Computed values

We ran HSE06 on r2SCAN geometries on the 18 Zn atoms in In-Ga-Zn oxide (amorphous, 2:1:1 metal atomic ratio) (pristine, quenched model 3) (remark: such values missed their lab check; a learned potential made the glass) and found that its mean size of the quadrupole coupling C_Q of ⁶⁷Zn (over all) is 23.3 MHz and its mean size of the quadrupole coupling C_Q of ⁶⁷Zn (over the 15 bonded to 4 O) is 21.3 MHz. We ran HSE06 on r2SCAN geometries on indium zinc oxide (amorphous, 1 In per 1 Zn) (pristine) (remark: such values missed their lab check; a learned potential made the glass) and found that its mean size of the quadrupole coupling C_Q of ⁶⁷Zn (highest of 4 quenched samples) is 23.2 MHz and its scatter (1σ) of the mean size of the quadrupole coupling C_Q of ⁶⁷Zn (over 4 quenched samples) is 1.7 MHz.